Computed values

| Compound | Symmetry | System | Theory | Remark | Result | expt. |
|---|---|---|---|---|---|---|
| ScInAlN₃ | P3m1 | - | PBEsol | - | electron effective mass 0.53 m_0 | - |
| Sb₂Ga₃P₅ | I4̄m2 | - | PET-OMat-S (machine-learned potential) | - | mean atomic volume 24.0 Å³/atom | - |
| CdZnO2 | R3m | at 2 GPa | PBEsol | - | relative volume variation -1.649 % | - |
| Mg3Cd3Sb4 | P-42m | at 6 GPa | PBE | - | mean atomic volume 27.6 Å³/atom | - |
| InGaBi2 | P-4m2 | - | vdW-DF-cx | - | calculated band gap 0.00 eV | - |
| ScInGa₂O₆ | R3 | R3 ordering, 100% unlike pairs | LDA | doubtful: it includes the strain energy of another functional's geometry | energy measured from that of the R3 ordering with an unlike-pair fraction of 54% -7.507 meV per atom | - |
| HfWO₄ | Pc | (001) biaxial strain, ε = +0.5% | PBE | - | near-Fermi-level density of states (DOS, window half-width ≈ 0.4 eV) 0.365 states/eV per atom; total energy per atom referenced to zero strain 0.474 meV per atom; mean biaxial stress (tension positive) 1.552 GPa | - |
| AlCu | P4/mmm | - | PET-OMat-S (machine-learned potential) | - | formation energy -0.06 eV/atom | AlCu (C2/m): formation enthalpy -9.5 kcal/mol (298 K) |
| Pb₂SnTiO₆ | Fm3̄m | at 6 GPa | r2SCAN | - | mean atomic volume 12.5 Å³/atom | - |
| ordered Sc₀.₅Ga₀.₅N | P3m1 | at 3 GPa | LDA (VWN) | - | calculated direct gap Eg,dir 2.238 eV | - |
| CaSrHf₂O₆ | P4/mmm | - | PBEsol | without LO-TO splitting | highest phonon wavenumber at q = 0 (without LO–TO splitting) 830 cm⁻¹ | - |
| Mn | Im-3m | - | SCAN | - | near-Fermi-level density of states (DOS, window half-width ≈ 0.2 eV) 1.660 states/eV per atom; average vF 2.935 10⁵ m/s; electron spin polarization in an energy window around EF 60.64 %; maximum spin magnetic moment on a single atom 0.886 μB | Mn (α, I-43m): ordered moment 1.9 μB (for Mn, site I, low temperature) |
| Ga₅AlSb₆ | C222 | (001) biaxial strain, ε = -4.5% | PBE | doubtful: the gap is so narrow that the bands may be crossed or inverted | calculated band gap 0.08 eV | - |
| ordered Ge₀.₅Si₀.₅O₂ | P2₁2₁2 | at 2 GPa | revPBE+D3(BJ) | - | calculated band gap 3.03 eV | - |
| YGaN₂ | I4₁/amd | - | RPBE | - | calculated direct gap Eg,dir 1.692 eV | - |
| RhPt | R-3m | +1.6% biaxial strain in the (0001) plane | PBE | - | near-Fermi-level density of states (DOS, window half-width ≈ 0.2 eV) 1.775 states/eV per atom; average vF 4.063 10⁵ m/s; mean biaxial stress (tension positive) 6.637 GPa | - |